We ran r2SCAN on TaSnO3 [C2] and found that its elastic constant (C11) is 149 GPa, its elastic constant (C12) is 72.5 GPa, its elastic constant (C13) is 5.5 GPa, its elastic constant (C22) is 133 GPa, its elastic constant (C23) is -8.7 GPa and its elastic constant (C33) is 228 GPa.